First-principles data

According to r²SCAN+U, nickel niobate [C2/c, monoclinic] (remark: the magnetic order is undecided) has a net spin moment of 0.22 μB per atom.
According to r²SCAN, BiGeSbO6 [P312] has a net spin moment of 0.00 μB per atom.
According to r²SCAN+U, CuMgO2 [Cmme] has a net spin moment of 0.00 μB per atom.
According to r²SCAN, Ba3AlO5 [Pnma] has a net spin moment of 0.00 μB per atom.
According to r²SCAN, Cu7Ag [Pmmm, orthorhombic] has a net spin moment of 0.00 μB per atom.
At the r²SCAN level, Fe5B3 [I4/mcm, tetragonal] shows a net spin moment of 1.45 μB per atom.
At the optB86b-vdW level, NbMoTe4 [P-6m2] shows a net spin moment of 0.00 μB per atom.
According to r²SCAN+rVV10, Cu2BeSnTe4 [I-42m] has a net spin moment of 0.00 μB per atom.
According to r²SCAN+rVV10, Ti7Nb3Ga3Sb3 [P-62m, hexagonal] (remark: the magnetic order is undecided) has a net spin moment of 0.00 μB per atom.
At the r²SCAN level, Bi3(TeO6)(BO3) [P6_3, hexagonal] shows a net spin moment of 0.00 μB per atom.
According to r²SCAN, CsPd2O3 [R-3m] has a net spin moment of 0.00 μB per atom.
At the r²SCAN+D4 level, LaSb3O9 [Cmcm, orthorhombic] shows a net spin moment of 0.00 μB per atom.
At the r²SCAN level, Pr2Au3Sb [Pmm2, orthorhombic] (remark: 4f moments left out) shows a net spin moment of 0.00 μB per atom.
At the r²SCAN level, Ca2Ta2O7 [Fd-3m] shows a net spin moment of 0.00 μB per atom.
At the r²SCAN level, KCdGeAs2 [P-1, triclinic] shows a net spin moment of 0.00 μB per atom.
At the r²SCAN level, ScInN2 [Pna21] shows a net spin moment of 0.00 μB per atom.